When NaGeBO4 (100) in I-4, No. 82 is calculated with r2SCAN, the valence band maximum below the vacuum level is 6.74 eV.

When PbZrS3 in Pnma, No. 62 is calculated with HSE06+D3, the total magnetic moment per atom is 0.00 μ_B/atom.

We ran r²SCAN+rVV10 on In2Se2S (310) in I4_1md, No. 109 (remark: perhaps lowered by a distortion) and found that its E_surf is 0.50 J/m².

We ran an independent-particle absorption spectrum (r²SCAN, shifted to HSE06's gap) on Hf2ZrN4 in Cmcm, No. 63 and found that its calculated offset of the absorption edge above Eg is 0.82 eV, its birefringence at 589 nm is 0.929 and its index of refraction at 589 nm is 3.48.

When Ca2TiWO6 in P2_1/c, No. 14 (gap: HSE06, wavelength: 470, thickness: 500) is calculated with r²SCAN+U with independent particles and HSE06's gap, at long wavelengths, the independent-particle refractive index in the long-wavelength limit is 2.67 and the static birefringence Δn (IPA) is 0.109.

When YAlN2 in Pmc2_1, No. 26 is calculated with the Wannier-Mott model (on r²SCAN's masses and permittivity) (remark: by the Wannier-Mott model), the calculated binding energy of the exciton associated with the optical gap is 0.12 eV.

When NdPtI in P-3m1 (temperature: 300) is calculated with r²SCAN+rVV10, the maximum over directions of the lattice thermal conductivity (LTC) at 300 K using r²SCAN with a dispersion correction is 1.7 W/m·K, the isotopically pure average lattice thermal conductivity at 300 K (r2SCAN, BTE) is 1.30 W/m·K, the 4-phonon to total scattering rate ratio for heat-carrying modes (phonon BTE, r2SCAN, 300 K) is 9.0 %, the r2SCAN BTE mean free path Λ50 at 50% thermal conductivity accumulation at 300 K is 12.0 nm, the r2SCAN-BTE κl ∥ a at 300 K is 1.70 W/m·K and the b-axis κl at T = 300 K obtained by solving the BTE with the r²SCAN functional is 1.70 W/m·K.

When SrIn2N2 in R-3m is calculated with r2SCAN, the maximum directional lattice thermal conductivity at 300 K from the Boltzmann transport equation with r2SCAN is 16.74 W/m·K.